We ran r2SCAN on Zr2InC MAX phase and found that its ρ × λ is 21.7 10⁻¹⁶ Ω m², its best-axis ρλ product is 16.0 10⁻¹⁶ Ω m², its ρλ along the worst axis is 76.1 10⁻¹⁶ Ω m² and its charge-current spin polarization Pj (majority spin positive) is 0.00 %.

When orthorhombic MnCoSi [Pnma, #62] is calculated with r2SCAN, the ρ × λ is 29.8 10⁻¹⁶ Ω m², the best-axis ρλ product is 26.8 10⁻¹⁶ Ω m², the ρλ along the worst axis is 36.2 10⁻¹⁶ Ω m² and the charge-current spin polarization Pj (majority spin positive) is 89 %.

We ran r2SCAN on Ni2In-type MnNiGa and found that its ρ × λ is 9.7 10⁻¹⁶ Ω m², its best-axis ρλ product is 8.4 10⁻¹⁶ Ω m², its ρλ along the worst axis is 10.4 10⁻¹⁶ Ω m² and its charge-current spin polarization Pj (majority spin positive) is 37 %.

We ran r2SCAN+rVV10 on orthorhombic Y2Rh3Sn5 [Cmc21, #36] and found that its ρ × λ is 23.0 10⁻¹⁶ Ω m², its best-axis ρλ product is 10.7 10⁻¹⁶ Ω m², its ρλ along the worst axis is 94.9 10⁻¹⁶ Ω m² and its charge-current spin polarization Pj (majority spin positive) is 0.00 %.

When cubic Fe2CoGa [F-43m, #216] is calculated with r2SCAN, the ρ × λ is 8.2 10⁻¹⁶ Ω m², the best-axis ρλ product is 8.2 10⁻¹⁶ Ω m², the ρλ along the worst axis is 8.2 10⁻¹⁶ Ω m² and the charge-current spin polarization Pj (majority spin positive) is 76 %.